{"formula": "AlH(N(CH3)2) adsorbed on the W (110) facet", "xc": "rev-vdW-DF2", "shortest Al–W bond length between adsorbate and surface [Å]": 2.56, "shortest N–W bond length between adsorbate and surface [Å]": 2.33, "shortest H–W bond length between adsorbate and surface [Å]": 1.85, "Al-N bond length of the adsorbed species [Å]": 1.91, "C-N bond length of the adsorbed species [Å]": 1.48, "Al-H bond length of the adsorbed species [Å]": 1.83}